BaRhAg₂In₄ intermetallic [R-3m, No. 166], (11-20) surface plane, 6.9 Å thin film by DFT-r2SCAN -> mean nearest-neighbor separation 2.873 angstrom, film thickness measured between the outermost atomic centers 5.160 angstrom, shortest interatomic distance d_min 2.677 angstrom
Li₂O (lithium oxide), (311) film, thickness ≈ 14 Å, Na substituted for the outermost Li by DFT-PBEsol -> mean nearest-neighbor separation 1.919 angstrom, thickness between the outermost atoms 13.81 angstrom, substituent–host NN distance in the slab 2.094 angstrom
CrRh₈ intermetallic, (100) film, roughly 8 Å in thickness, a {110} face of the cubic parent, outermost rhodium substituted with gold by DFT-PBEsol -> mean nearest-neighbor separation 2.564 angstrom, thickness between the outermost atoms 6.991 angstrom, substituent–host NN distance in the slab 2.745 angstrom
HfSSe [P2₁/m, No. 11], sheet, 1L by r2SCAN+D3(BJ) -> mean nearest-neighbor separation 2.570 angstrom, thickness between the outermost atoms 3.252 angstrom, a-axis lattice constant 3.692 angstrom, cell length b 12.76 angstrom
TiRuIrAl, (110) film, about 11 Å thick, with In for the outermost Al by DFT-PBEsol -> mean nearest-neighbor separation 2.559 angstrom, thickness between the outermost atoms 9.697 angstrom, substituent–host NN distance in the slab 2.702 angstrom
LaAuO₃ (lanthanum gold oxide) [P2₁/m, No. 11], (100) surface plane, 7.6 Å thin film by DFT-HSE06 -> mean nearest-neighbor separation 2.052 angstrom, film thickness measured between the outermost atomic centers 6.076 angstrom, shortest interatomic distance d_min 1.968 angstrom
florenskyite (TiFeP), (001) surface plane, 13.4 Å thin film by DFT-PBEsol -> mean nearest-neighbor separation 2.319 angstrom, film thickness measured between the outermost atomic centers 12.31 angstrom, shortest interatomic distance d_min 2.213 angstrom
ScAuAg intermetallic [P4/nmm, No. 129], (100) surface plane, 7.0 Å thin film by DFT-r2SCAN -> mean nearest-neighbor separation 2.750 angstrom, film thickness measured between the outermost atomic centers 5.282 angstrom, shortest interatomic distance d_min 2.707 angstrom
Cu₃Al intermetallic [P3m1, No. 156], (11-20) surface plane, 5.3 Å thin film by DFT-r2SCAN -> mean nearest-neighbor separation 2.441 angstrom, film thickness measured between the outermost atomic centers 4.176 angstrom, shortest interatomic distance d_min 2.413 angstrom
PdNi₅ intermetallic [P-62m, No. 189], (10-10) surface plane, 3.8 Å thin film by DFT-PBEsol -> mean nearest-neighbor separation 2.335 angstrom, film thickness measured between the outermost atomic centers 2.305 angstrom, shortest interatomic distance d_min 2.279 angstrom
Sc₃Ru₂Ir intermetallic [P-3m1, No. 164], (10-10) surface plane, 7.8 Å thin film by DFT-r2SCAN -> mean nearest-neighbor separation 2.656 angstrom, film thickness measured between the outermost atomic centers 6.452 angstrom, shortest interatomic distance d_min 2.576 angstrom
InAlSe₂ (indium aluminum selenide) [Cc, No. 9], (010) surface plane, 8.7 Å thin film by DFT-PBEsol -> mean nearest-neighbor separation 2.473 angstrom, film thickness measured between the outermost atomic centers 7.450 angstrom, shortest interatomic distance d_min 2.336 angstrom
La₃NiCu₃ intermetallic [C2/m, No. 12], (100) surface plane, 10.0 Å thin film by DFT-r2SCAN -> mean nearest-neighbor separation 2.640 angstrom, film thickness measured between the outermost atomic centers 9.594 angstrom, shortest interatomic distance d_min 2.360 angstrom
YAuO [P4/nmm], (100) surface, 5.7 Å film by DFT-r2SCAN -> mean nearest-neighbor separation 2.402 angstrom, film thickness measured between the outermost atomic centers 3.905 angstrom, shortest interatomic distance d_min 2.155 angstrom
CdZn₃S₄ (cadmium zinc sulfide) [Cm, No. 8], (010) surface plane, 7.7 Å thin film by DFT-HSE06 -> mean nearest-neighbor separation 2.312 angstrom, film thickness measured between the outermost atomic centers 6.410 angstrom, shortest interatomic distance d_min 2.254 angstrom
ScPdAuAg [I-4m2], (100) surface, 8.0 Å film by DFT-r2SCAN -> mean nearest-neighbor separation 2.828 angstrom, film thickness measured between the outermost atomic centers 6.458 angstrom, shortest interatomic distance d_min 2.796 angstrom
RbAuSeS2 [C2/c], (001) surface, 13.7 Å film by DFT-r2SCAN -> mean nearest-neighbor separation 2.468 angstrom, film thickness measured between the outermost atomic centers 13.07 angstrom, shortest interatomic distance d_min 2.234 angstrom
LaCuIn₃ intermetallic [I4mm, No. 107], (100) surface plane, 6.8 Å thin film by DFT-r2SCAN -> mean nearest-neighbor separation 2.773 angstrom, film thickness measured between the outermost atomic centers 5.152 angstrom, shortest interatomic distance d_min 2.549 angstrom
AgSb₂Te₄ [R-3m, No. 166], sheet, 1L by r2SCAN+D3(BJ) -> mean nearest-neighbor separation 2.963 angstrom, thickness between the outermost atoms 10.55 angstrom, a-axis lattice constant 4.219 angstrom
HfNb₂Sn intermetallic [P2₁/m, No. 11], (010) surface plane, 7.2 Å thin film by DFT-r2SCAN -> mean nearest-neighbor separation 2.798 angstrom, film thickness measured between the outermost atomic centers 6.257 angstrom, shortest interatomic distance d_min 2.742 angstrom
Mg₂Eu intermetallic [P6₃/mmc, No. 194], (10-10) surface plane, 16.2 Å thin film by DFT-PBEsol -> mean nearest-neighbor separation 3.227 angstrom, film thickness measured between the outermost atomic centers 14.42 angstrom, shortest interatomic distance d_min 3.044 angstrom
CaZnAs (calcium zinc arsenide) [C2/m, No. 12], (010) surface plane, 4.2 Å thin film by DFT-HSE06 -> mean nearest-neighbor separation 2.628 angstrom, film thickness measured between the outermost atomic centers 2.120 angstrom, shortest interatomic distance d_min 2.476 angstrom
ScTiGe₄ (scandium titanium germanide), (010) film, slab thickness of about 9 Å, indexed in the ordered cell, Sc atoms nearest the surface replaced with La by DFT-PBEsol -> mean nearest-neighbor separation 2.636 angstrom, thickness between the outermost atoms 8.252 angstrom, substituent–host NN distance in the slab 2.947 angstrom
BaCoAuP (barium cobalt gold phosphide) [P4/nmm, No. 129], (100) surface plane, 3.8 Å thin film by DFT-PBEsol -> mean nearest-neighbor separation 2.476 angstrom, film thickness measured between the outermost atomic centers 2.800 angstrom, shortest interatomic distance d_min 2.051 angstrom
TiCrIrZn intermetallic [F-43m, No. 216], (110) surface plane, 10.7 Å thin film by DFT-PBEsol -> mean nearest-neighbor separation 2.525 angstrom, film thickness measured between the outermost atomic centers 8.976 angstrom, shortest interatomic distance d_min 2.444 angstrom
TiPdNiSn intermetallic [F-43m, No. 216], (110) surface plane, 4.4 Å thin film by DFT-r2SCAN -> mean nearest-neighbor separation 2.483 angstrom, film thickness measured between the outermost atomic centers 2.673 angstrom, shortest interatomic distance d_min 2.391 angstrom
La₄RhIn intermetallic [C2/c, No. 15], (001) surface plane, 5.6 Å thin film by DFT-r2SCAN -> mean nearest-neighbor separation 2.790 angstrom, film thickness measured between the outermost atomic centers 4.171 angstrom, shortest interatomic distance d_min 2.535 angstrom
HfTiSe2Te2 [Cm], sheet, 3 layers by r2SCAN+D3(BJ) -> mean nearest-neighbor separation 2.655 angstrom, thickness between the outermost atoms 16.53 angstrom, mean spacing of neighbouring layers 6.498 angstrom
PtCoGe (platinum cobalt germanide) [P3m1, No. 156], (11-20) surface plane, 6.1 Å thin film by DFT-PBEsol -> mean nearest-neighbor separation 2.409 angstrom, film thickness measured between the outermost atomic centers 4.976 angstrom, shortest interatomic distance d_min 2.309 angstrom
Nb₅Pd₄As₄ (niobium palladium arsenide) [I4/m, No. 87], (110) surface plane, 14.8 Å thin film by DFT-r2SCAN -> mean nearest-neighbor separation 2.511 angstrom, film thickness measured between the outermost atomic centers 14.26 angstrom, shortest interatomic distance d_min 2.374 angstrom
LaMnRuP₂ (lanthanum manganese ruthenium phosphide) [I-4m2, No. 119], (100) surface plane, 6.0 Å thin film by DFT-PBEsol (remark: doubtful) -> mean nearest-neighbor separation 2.404 angstrom, film thickness measured between the outermost atomic centers 4.322 angstrom, shortest interatomic distance d_min 2.212 angstrom
MgGeO₃, (110) film, thickness ≈ 8 Å, Se substituted for the outermost O by DFT-PBEsol -> mean nearest-neighbor separation 1.964 angstrom, thickness between the outermost atoms 9.009 angstrom, substituent–host NN distance in the slab 2.318 angstrom